Simulation summary

Compound & Symmetry & Method & Remark & Mixing enthalpy with respect to P3 Cd2Zn4S5Te and P3 Cd2Hg4S5Te [meV atom⁻¹] \\
\hline
Hg3ZnCd2S5Te & P1, No. 1 & DFT (LDA) & doubtful: it includes the strain energy of another functional's geometry & -0.574 \\